Calculated properties

| compound | symmetry | method | wire-grid extinction ratio at 193 nm [dB] | wire-grid transmittance at 193 nm [%] |
|---|---|---|---|---|
| cubic intermetallic Sr₈Ni | Fm3̄m | Meep, on r2SCAN | 1.8 | 16 |